Computed values

ZrVCo [Imma]
functional: GGA-PBEsol
remark: doubtful: the cell and its end members may not have kept one structure
V2Co–Zr2Co mixing energy (I4/mcm endmembers as reference): -71.33 meV/atom